DFT results

monoclinic HfO2 in P21/c, V_Hf-Si_Hf
functional: PBE0
remark: Si_Hf–v_Hf can rearrange into a lower defect
complex binding energy (positive if bound) for (Si_Hf–V_Hf)[3−] from Si_Hf[0] + V_Hf[3−]: 2.25 eV

bixbyite Y2O3, Ge_Y-Al_Y
functional: DFT-r2SCAN
remark: the host may rearrange around Al_Y–Ge_Y(+3)
complex binding energy (positive if bound) for (Al_Y–Ge_Y)[3+] from Al_Y[2+] + Ge_Y[+]: 0.36 eV

hexagonal GaN, F_i-B_Ga
functional: DFT-HSE06
remark: B_Ga–F_i(+1) can rearrange into a lower defect; B_Ga–F_i can rearrange into a lower defect; the host may rearrange around B_Ga–F_i(+1); F_i can rearrange into a lower defect
complex binding energy (positive if bound) for (B_Ga–F_i)[+] from B_Ga[0] + F_i[+]: 1.32 eV

3C-SiC in F-43m, O on C's site next to P on Si's site
functional: DFT-r2SCAN
complex binding energy (positive if bound) for (O_C–P_Si)[3+] from O_C[2+] + P_Si[+]: -1.55 eV
complex binding energy (positive if bound) for (O_C–P_Si)[2+] from O_C[+] + P_Si[+]: -0.07 eV
complex binding energy (positive if bound) for (O_C–P_Si)[+] from O_C[0] + P_Si[+]: 0.98 eV